Computed values

DD-RSH-CAM run on trirutile-type lithium hexafluorogermanate, lead on the lithium site, 1 in 8 (remark: doubtful) finished: calculated widest gap near the Fermi level = 5.492 eV
LDA run on Fe4Co5 (space group I4/mmm), (100) surface, 8.4 Å film (remark: doubtful: it includes the strain energy of another functional's geometry) finished: surface energy = 3.37 J/m2
r²SCAN+SOC run on MgScAu2 (space group P63/mmc, hexagonal) finished: density of states within about 0.4 eV of the Fermi level = 0.510 states/eV per atom
GGA-PBEsol run on (100)-oriented Cu2GaAsSe4 surface (space group I-42m, tetragonal), 5.7 Å film finished: ionization energy = 5.78 eV